When Ag$_3$Bi$_2$SbS$_6$ (P-3m1, No. 164) is calculated with SevenNet-l3i5 (machine-learned potential), the bulk modulus is 61 GPa.
We ran DFT-PBE on ordered W$_{0.5}$Mo$_{0.5}$O$_3$ (Cmm2, No. 35) (-1.5% uniaxial strain along [001]) and found that its volume is 14.4 Å³/atom.
When Cu2PbNP (P4/mmm) is calculated with DFT-PBEsol, the density of states within about 0.2 eV of the Fermi level is 0.656 states/eV per atom.
We ran AM05 on ordered Hf$_{0.6}$Zr$_{0.4}$N (C2/m, No. 12) (-3% uniaxial strain along [100], other dimensions held) and found that its density of states within about 0.2 eV of the Fermi level is 0.303 states/eV per atom.
When a sheet of Sb2S3 (-1.6% uniaxial strain along a shortest lattice vector) is calculated with PBE+D4, the ionization energy is 5.67 eV.
When h-WO$_3$ (P6/mmm, No. 191) is calculated with MACE-MPA-0 (machine-learned potential), the elastic Debye temperature is 526.8 K. As measured, WO3 (phase not stated) has a Debye temperature of 380 K (1 to 55 K, calorimetric, heat capacity).
When CdAlS$_2$Cl (P2/m, No. 10) (at 4.5 GPa) is calculated with DFT-PBE, the mean electron mass is 0.27 m_e.
When BaSrZr$_2$O$_6$ (Fm-3m, No. 225) is calculated with DFT (LDA), the mean electron mass is 0.48 m_e.